First-principles data

Calculations on an Al atom (in CH3AlCl; bonded to C and Cl, and to Ge of the surface) of reacted AlMe2Cl (split into CH3AlCl (on Ge and Si) and CH3 (on Si)) on adsorbate-free (100) surface of Si<sub>0.5</sub>Ge<sub>0.5</sub> with p(2×2)-ordered tilted dimers (surface coverage 0.82 nm⁻²) with r2SCAN+rVV10 (remark: one random arrangement of the alloy; other products may be lower) yield a bond distance R(Al–C) of 1.93 angstrom, a bond distance R(Al–Cl) of 2.24 angstrom, an adsorbate–surface Al–Ge bond length of 2.40 angstrom and a height h above the top non-H atom of the adsorbate-free slab of 1.0 angstrom.